Computed values

- cubic W$_4$Ta$_7$Mo$_5$ (space group P-43m): DFT (PBEsol) volume 16.3 Å³/atom
- YIr2GaSi (space group P4/nmm): r2SCAN meta-GGA volume 17.1 Å³/atom
- rhombohedral SrRhZnIn (space group R3m): DFT (PBEsol) volume 23.6 Å³/atom
- tetragonal BaIrGe (space group P4/nmm): r2SCAN meta-GGA volume 29.5 Å³/atom
- rhombohedral InSbSe$_2$ (space group R-3m): r2SCAN meta-GGA volume 27.2 Å³/atom
- monoclinic BiSb$_3$Se$_4$Cl$_4$ (space group Cm): MACE-MPA-0+D3(BJ) (machine-learned potential) volume 29.1 Å³/atom
- cubic FrK$_2$As (space group Fm-3m): PET-MAD-S 1.6 (machine-learned potential) volume 36.5 Å³/atom
- tetragonal NbW$_2$CrN$_2$ (space group P4mm): SevenNet-0 (machine-learned potential) volume 11.7 Å³/atom
- monoclinic Al$_3$GaSe$_3$S$_2$ (space group Cm): r2SCAN meta-GGA volume 20.1 Å³/atom
- ZrTe2 (space group C2/m): DFT (PBEsol) volume 25.7 Å³/atom
- triclinic Zn$_4$SnGe$_3$N$_8$ (space group P1): DFT (PBEsol) volume 11.8 Å³/atom
- hexagonal Y$_2$AuCuSi$_2$ (space group P-6m2): DFT (PBEsol) volume 19.1 Å³/atom